MgO (No. 176) | evGW0@PBEsol | calculated smallest direct gap: 5.946 eV; vs expt.: MgO (Fm-3m): band gap = 7.77 eV
S2Zr (No. 186) | HSE06+D3 | calculated band gap: 1.92 eV; vs expt.: S2Zr (phase not stated): band gap = 1.7 eV (bulk)